Computed values

Q: What does DFT (r2SCAN) give for an In atom (bonded to 6 O; 2.73 Å from the defect) at interstitial H (charge +1; as a hydroxyl; nearest metals Ga at 2.4 Å, Zn at 2.6 Å, Ga at 2.6 Å, In at 2.7 Å and In at 2.7 Å) in melt-quenched amorphous InGaZnO4 (quench rate 270 K/ps) (remark: such values missed their lab check, which had only other elements; a learned potential made the glass; the sign means little, as η is near 1)?
A: The ¹¹⁵In NMR quadrupolar coupling parameter C_Q is -216 MHz and the EFG asymmetry parameter η is 1.